Simulation summary

SrCaS2O8 in R-3, rhombohedral was studied in PBEsol+D3(BJ) (remark: doubtful: it includes the strain energy of another functional's geometry), where its enthalpy of formation equals -2.35 eV/atom.

Within evGW0@r²SCAN, lead tin mercury telluride (Pb3SnHgTe5) in R3m, rhombohedral is found to have a computed energy band gap of 0.40 eV.

Ta3RhCo4Ir4 intermetallic in P2/m, monoclinic was studied in hybrid DFT (HSE06) (remark: doubtful: it includes the strain energy of another functional's geometry), where its enthalpy of formation equals -0.37 eV/atom.

Sc6RuSe2 in P-62m (at 3 GPa) was studied in DFT (r2SCAN), where its atomic volume equals 19.4 Å^3/atom.

Within BLYP, half-Heusler HfNiSn in F-43m, cubic is found to have a compression modulus of 125 GPa.

Within DFT-PBEsol, Sc3HfCo4 intermetallic in Pmmm, orthorhombic (+1.5% (001) biaxial strain, out-of-plane dimension fixed) is found to have a computed energy band gap of 0.00 eV.

Within ωB97X, RbCdSbCl6 in P312, trigonal (+2.4% (0001) biaxial strain, out-of-plane dimension fixed) is found to have a computed direct gap Eg,dir of 8.746 eV.

Within PET-OMat-S (machine-learned potential), LuSeO3F in P-1, triclinic (remark: doubtful) is found to have an atomic volume of 16.1 Å^3/atom.

BaIrO2 in Cmcm (+2% biaxial strain in the (010) plane) was studied in DFT (r2SCAN), where its atomic volume equals 17.7 Å^3/atom.

Within DFT-PBEsol, V7Cr intermetallic in I4/mmm, tetragonal is found to have a compression modulus of 206 GPa.

Co2NiSn intermetallic in P4/mmm, tetragonal was studied in DFT-PBEsol (remark: doubtful: it relaxed to a cell whose proportions differ from the given one's by over 8%), where its near-Fermi-level density of states (DOS, window half-width ≈ 0.2 eV) equals 1.311 states/eV per atom, its average vF equals 1.541 10⁵ m/s, its near-EF spin polarization equals -78.02 %, its Hill-averaged shear modulus GH equals 84.15 GPa, its E_Hill equals 220.8 GPa and its elastic stiffness constant C11 equals 276.1 GPa.

Within BEEF-vdW, Hf2CS MAX phase in P63/mmc (-1% biaxial strain in the (0001) plane) is found to have an atomic volume of 14.8 Å^3/atom.

strontium copper vanadium fluoride (SrCuV2F11) in I4/m, tetragonal was studied in PBE+U, where its atomic volume equals 11.6 Å^3/atom.

Ag2CdSiSeTe3 in Cm, monoclinic (Cm chemical order, 50% hetero-pairs) was studied in DFT-PBEsol, where its atomic volume equals 29.0 Å^3/atom.

Within DFT-PBEsol, KRhF6 in R-3 is found to have an enthalpy of formation of -1.83 eV/atom.

Within DFT-PBEsol, FeIrSe3 in Cmc21 is found to have a near-Fermi-level density of states (DOS, window half-width ≈ 0.2 eV) of 0.417 states/eV per atom.

Within DFT (r2SCAN), ytterbium iodide (YbI2) in Pnma, orthorhombic is found to have a conduction-band effective mass of 0.50 m_e.

HfSnSi2O8 in I-4m2, tetragonal was studied in SevenNet-l3i5+D3(BJ) (machine-learned potential), where its elastic stiffness constant C44 equals 88.73 GPa, its Poisson's ratio (Voigt–Reuss–Hill average) equals 0.306, its polycrystalline longitudinal sound velocity equals 7.413 km/s, its polycrystalline transverse sound velocity equals 3.922 km/s and its Debye temperature from elastic constants equals 590.0 K.

Within hybrid DFT (HSE06), iron copper selenide (FeCuSe3) in R-3, rhombohedral is found to have a computed energy band gap of 0.00 eV.

Within DFT (r2SCAN), InZnVF6 in P312 (spins alternating (10-11) planes) is found to have a mass density of 3.965 g/cm^3 and a mean nearest-neighbour (NN) spacing of 2.049 Å.

IrMn intermetallic in P4/mmm, tetragonal (+1.2% shear, axes [110] and [001]) was studied in WC, where its near-Fermi-level density of states (DOS, window half-width ≈ 0.4 eV) equals 0.973 states/eV per atom and its largest atomic spin magnetic moment equals 1.954 μB.

calcium titanium oxide (Ca2TiO4) in I4/mmm, tetragonal was studied in MACE-MPA-0 (machine-learned potential), where its atomic volume equals 12.7 Å^3/atom.

PtNiAl2 in I-4m2 was studied in SevenNet-0 (machine-learned potential), where its min. optical phonon freq. at Γ (imag. as negative) equals 97.98 cm^-1.

Within DFT-PBEsol, barium scandium sulfide (Ba2Sc2S5) in Ima2, orthorhombic (at the lattice parameters of Ba2Lu2S5) is found to have a computed energy band gap of 1.47 eV.